Calculated properties

Task: estimate the GGA-PBEsol result for CoMnS3 in P21/m.
Answer: minimum atomic pair distance r_min 2.170 Å

Q: What does vdW-DF3-opt1 give for the GeIn2La3 (10-10) surface in P-3m1 (film thickness 4.7 Å)?
A: The workfunction is 3.39 eV.

Task: estimate the HISS result for cubic potassium germanium fluoride.
Answer: calculated E_g (direct) 9.999 eV

Q: What does HSE12s give for Al5CoCu2NiRu in Amm2?
A: The volume is 12.7 Å³/atom.

Task: estimate the HSE result for Se_As (site 2 of 3) in AlAs3Ga3Sb in R3m (1/12 substitution) (remark: doubtful: it includes the strain energy of another functional's geometry).
Answer: substitution energy 0.67 eV

Task: estimate the r²SCAN result for Al2CoHfIr2Ti2 in P-4m2.
Answer: volume 14.8 Å³/atom

Task: estimate the GGA-PBEsol result for the BrIKRb (1 1 0) surface in P4/mmm (film thickness 10.4 Å).
Answer: surface energy 0.10 J m⁻²

Task: estimate the HSE result for KAgReBr5Cl in P1 (remark: doubtful).
Answer: calculated band gap 2.40 eV